Calculated properties

HSE predicts that the point defect As_N in beta-trisilicon tetranitride (P63/m) (N site, CN = 3 (Si), d_avg = 1.74 Å, M = 1 μB (q = -1), 0 μB (q = -2), metastable at q = -1) (remark: one charge is never the lowest (negative U)) has a (-/2-) CTL above the VBM of 3.55 eV and a (-/2-) CTL below the CBM of 2.22 eV.

DD-RSH-CAM predicts that the point defect Gd_Y in rhombohedral yttrium oxide fluoride (remark: a charge may not be stable; the carriers may be the host's own; the host's gap may be too wide; 4f levels left out) has a (-/2-) CTL above the VBM of 7.63 eV and a (-/2-) CTL below the CBM of 0.90 eV.

HSE gives the point defect Na_Al in monoclinic gallium aluminum nitride GaAl7N8 (Cm) (chemically ordered alloy, 2a site, 4 N neighbors, mean bond length 1.90 Å) (remark: a lower state may be missing; the host's gap may be too narrow) a (-/2-) CTL above the VBM of 1.82 eV and a (-/2-) CTL below the CBM of 3.41 eV.

HSE06 on r²SCAN geometries gives iridium interstitial in amorphous HfSiO4 (mean of per-cell minimum-energy sites) (remark: not checked against measurements; a learned potential made the glass) a (3+/2+) CTL above the VBM of 2.01 eV, a (2+/+) CTL above the VBM of 2.52 eV, a (+/0) CTL above the VBM of 3.47 eV and a (0/-) CTL above the VBM of 3.52 eV.

r²SCAN with HSE06 band edges predicts that the point defect Cu_Ge in tetragonal GeSi3 (P-4m2) (chemically ordered alloy) (remark: less sure for a partly filled d or f shell; this method missed its lab check) has a (0/-) CTL above the VBM of 0.47 eV and a (0/-) CTL below the CBM of 0.45 eV.

DD-r²SCAN predicts that the point defect Ta_Hf in monoclinic hafnium(IV) oxide (P21/c) (total magnetic moment 0 μB for q = +1 and 1 μB for q = 0) has a (+/0) CTL above the VBM of 4.96 eV and a (+/0) CTL below the CBM of 1.62 eV.

DD-RSH-CAM + a hydrogenic model with r²SCAN's band mass gives the point defect Li_i in α-aluminum(III) oxide (remark: a lower state may be missing; the host's gap may be too wide; this method missed its lab check) a (+/0) CTL above the VBM of 9.93 eV and a (+/0) CTL below the CBM of 0.05 eV.

rev-vdW-DF2 predicts that Ti on Se's site in free-standing monolayer 2H-WSe2 (remark: such values missed their lab check) has a (+/0) CTL above the VBM of -0.05 eV, a (+/0) CTL below the CBM of 1.65 eV, an absolute (+1/0) transition level (vacuum level = 0) of -5.36 eV, a (0/-) CTL above the VBM of 1.79 eV, a (0/-) CTL below the CBM of -0.19 eV and an absolute (0/-1) transition level (vacuum level = 0) of -3.53 eV.

r²SCAN predicts that Al on Hf's site next to a vacancy of O in HfZrO4 (Pc) (an ordered alloy, in its lowest form at each charge) (remark: its two charges lie on unlike sites or axes; not checked against measurements) has a (+/0) CTL above the VBM of 3.23 eV, a pressure coefficient of the energy separation from the VBM up to the (+1/0) level of -43 meV/GPa and a ∂(E_CBM − ε(+1/0))/∂P of 56 meV/GPa.

DD-RSH-CAM gives the point defect Ni_Al in aluminium antimonide (AlSb) (remark: spin-orbit coupling matters here, and is left out; may be too deep; less sure for a partly filled d or f shell; this method missed its lab check) a (0/-) CTL above the VBM of 0.41 eV and a (0/-) CTL below the CBM of 1.39 eV.

dielectric-dependent range-separated hybrid r²SCAN predicts that Hf-substitutional Ti in freestanding ML 1T-HfS2 (remark: the defect holds the carrier little better than the perfect sheet does; no stable state was found at the charge between them; such values missed their lab check) has a (2+/0) CTL above the VBM of 0.21 eV, a (2+/0) CTL below the CBM of 2.84 eV and an absolute (+2/0) transition level (vacuum level = 0) of -7.28 eV.

G0W0@r²SCAN + r²SCAN relaxation energies gives the point defect Ar_i in gallium mononitride (GaN) (remark: the carriers may be the host's own; a lower state may be missing; the host's gap may be too narrow; not converged with the cell's size; not checked against measurements) a (+/0) CTL above the VBM of 1.39 eV.

HSE predicts that Ru on Al's site in wurtzite AlN (P63mc) (net spin 2 μB at charge -1 and 3 μB at charge -2) (remark: the spin is unsure) has a (-/2-) CTL above the VBM of 4.28 eV and a (-/2-) CTL below the CBM of 1.32 eV.

r²SCAN with HSE06 band edges predicts that the point defect Ru_Ti in tetragonal perovskite lead(II) titanate (remark: less sure for a partly filled d or f shell; the host's gap is unsure) has a (+/0) CTL above the VBM of 1.33 eV and a (+/0) CTL below the CBM of 1.73 eV.

DD-RSH-CAM predicts that the point defect Mo_i in tetragonal hafnium(IV) silicate (HfSiO4) (I41/amd) (remark: a lower state may be missing; less sure for a partly filled d or f shell; this method missed its lab check) has a (5+/3+) CTL above the VBM of 2.87 eV, a (5+/3+) CTL below the CBM of 6.00 eV, a (3+/2+) CTL above the VBM of 4.19 eV, a (3+/2+) CTL below the CBM of 4.68 eV, a (2+/+) CTL above the VBM of 5.38 eV and a (2+/+) CTL below the CBM of 3.48 eV.

DD-r²SCAN gives the point defect Fe_In in indium monophosphide (InP) (total magnetic moment 5 μB for q = 0 and 4 μB for q = -1) (remark: this level is far from its measurements) a (0/-) CTL above the VBM of 0.82 eV and a (0/-) CTL below the CBM of 0.66 eV. In experiments on InP (F-43m), the defect level above the valence band is 0.7 eV (for Fe, deep acceptor) and the defect level below the conduction band is 0.66 eV (for Fe, deep acceptor, electrical transport).

r²SCAN with HSE06 band edges gives the point defect Ce_Li in trigonal lithium metaniobate (remark: less sure for a partly filled d or f shell; the host's gap is unsure; not checked against measurements) a (3+/2+) CTL above the VBM of 3.17 eV and a (3+/2+) CTL below the CBM of 1.86 eV.

HSE gives the point defect Li_Zn in monoclinic indium gallium zinc oxide (InGaZnO4) (P2/m) (cation-ordered supercell, global-minimum configuration found per charge state) (remark: not checked against measurements) a (0/-) CTL above the VBM of 0.65 eV, a pressure coefficient of the energy separation from the VBM up to the (0/-1) level of -20 meV/GPa and a ∂(E_CBM − ε(0/-1))/∂P of 43 meV/GPa.

r²SCAN predicts that a V_Zr-V_O pair in monoclinic zirconium(IV) oxide (P21/c) (lowest-energy structure taken separately for each charge) (remark: its two charges lie on unlike sites or axes; not checked against measurements) has a (2-/3-) CTL above the VBM of 4.13 eV, a pressure coefficient of the energy separation from the VBM up to the (-2/-3) level of 26 meV/GPa and a ∂(E_CBM − ε(-2/-3))/∂P of -25 meV/GPa.

HSE06 + a hydrogenic model with r²SCAN's band mass gives the point defect Al_i in gallium(III) antimonide (GaSb) (remark: an unsure finite-size correction; a lower state may be missing; spin-orbit coupling matters here, and is left out; this method missed its lab check) a (+/0) CTL above the VBM of 0.88 eV and a (+/0) CTL below the CBM of 0.00 eV.

HSE predicts that S on O's site in Pb2ZrTiO6 (R3m) (on the 9b site with 1 Ti + 1 Zr neighbours at a mean 2.05 Å) (remark: an unsure finite-size correction; the host's gap is unsure) has a (6+/0) CTL above the VBM of 1.27 eV and a (6+/0) CTL below the CBM of 2.66 eV.

r²SCAN gives O on C's site next to O on C's site in 3C-SiC (F-43m) (in its lowest form at each charge) (remark: the pair may not be bound; not checked against measurements) a (4+/2+) CTL above the VBM of 0.32 eV, a pressure coefficient of the energy separation from the VBM up to the (+4/+2) level of 5 meV/GPa and a ∂(E_CBM − ε(+4/+2))/∂P of -8 meV/GPa.

r²SCAN+rVV10 with spin–orbit coupling gives Se adatom on freestanding monolayer 1T-HfSe2 (remark: such values missed their lab check) a (2+/0) CTL above the VBM of -0.66 eV, a (2+/0) CTL below the CBM of 1.44 eV, an absolute (+2/0) transition level (vacuum level = 0) of -6.37 eV, a (0/2-) CTL above the VBM of 1.01 eV, a (0/2-) CTL below the CBM of -0.23 eV and an absolute (0/-2) transition level (vacuum level = 0) of -4.70 eV.

r²SCAN gives Ge on P's site in zinc-blende GaP (F-43m) (in its lowest form at each charge) (remark: not checked against measurements) a (0/-) CTL above the VBM of 0.11 eV, a pressure coefficient of the energy separation from the VBM up to the (0/-1) level of -2 meV/GPa and a ∂(E_CBM − ε(0/-1))/∂P of -17 meV/GPa. Experiment gives GaP (zincblende, F-43m) a defect level above the valence band of 0.265 eV (for Ge, acceptor, P site).